First-principles data

With r²SCAN+rVV10, we obtain for P substituting for S (2-fold site) in Tl4ZrS4 (C2/m) (1 in 12) an a of 13.92 Å, a unit cell dimension b of 3.862 Å, a lattice parameter c of 10.15 Å, a mean dopant–neighbour distance over the 2 closest atoms of 2.645 Å and a change in average atomic volume of -0.904 %. With HSE06, we obtain for Se_P (site 2 of 6) in ordered W₀.₂₅Mo₀.₇₅P₁.₅As₀.₅ (Cm, no. 8) (1 in 18) a substitutional energy of 1.24 eV.